compound  case  functional  remark  result
Al at the Σ3 (111)[1-10] symmetric tilt grain boundary in bcc Mo  substituting for Mo, 2.91 solute atoms per nm²  LAK + Landauer transport  the same calculation in r2SCAN missed its lab check on pure metals' clean boundaries; may not be converged  specific resistance added to the clean boundary's 0.189 fΩ m²; specific resistance 0.996 fΩ m²; mean electron reflection probability 53.7 %; Landauer conductance per area 0.5385 ×10¹⁵ S/m²
Mo substituting for Si at the (110) twin boundary in MnP-type NiSi  2.94 solute atoms per nm²  LAK + Landauer transport  the same calculation in r2SCAN missed its lab check on pure metals' clean boundaries; may not be converged  specific resistance added to the clean boundary's 0.95 fΩ m²; specific resistance 2.13 fΩ m²; mean electron reflection probability 56.2 %; Landauer conductance per area 0.2631 ×10¹⁵ S/m²
O at the (10-13)[1-210] symmetric tilt grain boundary in hcp Ru  interstitial, 4.5 solute atoms per nm²  PBEsol + Landauer transport  the same calculation in r2SCAN missed its lab check on pure metals' clean boundaries; may not be converged  specific resistance added to the clean boundary's 0.266 fΩ m²; specific resistance 0.586 fΩ m²; mean electron reflection probability 50.6 %; Landauer conductance per area 0.8639 ×10¹⁵ S/m²
F at the Σ11 (113)[1-10] symmetric tilt grain boundary in fcc Rh  substituting for Rh, 2.78 solute atoms per nm²  LAK + Landauer transport  the same calculation in r2SCAN missed its lab check on pure metals' clean boundaries  specific resistance added to the clean boundary's 0.136 fΩ m²; specific resistance 0.322 fΩ m²; mean electron reflection probability 43.4 %; Landauer conductance per area 1.349 ×10¹⁵ S/m²
C at the asymmetric 35.4° grain boundary (1 -4 1)/(-11 -4 5) (Σ27) in fcc Cu  lowest arrangement found, 4.92 solute atoms per nm²  LAK + Landauer transport  the same calculation in r2SCAN missed its lab check on pure metals' clean boundaries; a lower structure may exist  specific resistance added to the clean boundary's 0.445 fΩ m²; specific resistance 0.616 fΩ m²; mean electron reflection probability 41.0 %; Landauer conductance per area 0.6656 ×10¹⁵ S/m²
interstitial C solute at the asymmetric 52.2° Σ75 (3 $\bar{4}$ 0)/(2 $\bar{1}$1 10) boundary in fcc Ir  site ranked 82 of 160 from the most stable by a learned potential, 0.9 solute atoms per nm²  PBEsol + Landauer transport  the same calculation in r2SCAN missed its lab check on pure metals' clean boundaries  specific resistance added to the clean boundary's 0.021 fΩ m²; specific resistance 0.594 fΩ m²; mean electron reflection probability (incident from the (3 -4 0) grain) 55.2 %; mean electron reflection probability (incident from the (2 -11 10) grain) 54.5 %; Landauer conductance per area 0.9235 ×10¹⁵ S/m²
interstitial O at the Σ9 (221)[1-10] symmetric tilt grain boundary in fluorite CoSi2  0.79 solute atoms per nm²  r2SCAN + Landauer transport  this method missed its lab check on pure metals' clean boundaries; may not be converged  specific resistance added to the clean boundary's -0.1 fΩ m²; specific resistance 1.88 fΩ m²; mean electron reflection probability 60.5 %; Landauer conductance per area 0.3212 ×10¹⁵ S/m²
interstitially O-doped asymmetric Σ75 52.2° (3 $\bar{4}$ 0)/(2 $\bar{1}$1 10) GB of CsCl-type NiAl  site ranked 3 of 141 from the most stable by a learned potential, 0.81 solute atoms per nm²  r2SCAN + Landauer transport  this method missed its lab check on pure metals' clean boundaries; may depend on the cell's size; may not be converged  specific resistance added to the clean boundary's 0.090 fΩ m²; specific resistance 0.812 fΩ m²; mean electron reflection probability (incident from the (3 -4 0) grain) 45.3 %; mean electron reflection probability (incident from the (2 -11 10) grain) 45.8 %; Landauer conductance per area 0.5609 ×10¹⁵ S/m²
interstitial F solute at the (011) twin grain boundary in C54-type TiSi$_{2}$  3.53 solute atoms per nm², with a the shortest axis and c the longest  LAK + Landauer transport  the same calculation in r2SCAN missed its lab check on pure metals' clean boundaries  specific resistance added to the clean boundary's 1.25 fΩ m²; specific resistance 2.06 fΩ m²; mean electron reflection probability 56.0 %; Landauer conductance per area 0.2712 ×10¹⁵ S/m²
interstitially C-doped asymmetric Σ75 52.2° (3 $\bar{4}$ 0)/(2 $\bar{1}$1 10) GB of CsCl-type RuAl  site ranked 113 of 125 from the most stable by a learned potential, 0.75 solute atoms per nm²  LAK + Landauer transport  the same calculation in r2SCAN missed its lab check on pure metals' clean boundaries  specific resistance added to the clean boundary's 0.275 fΩ m²; specific resistance 1.69 fΩ m²; mean electron reflection probability (incident from the (3 -4 0) grain) 69.5 %; mean electron reflection probability (incident from the (2 -11 10) grain) 69.7 %; Landauer conductance per area 0.4123 ×10¹⁵ S/m²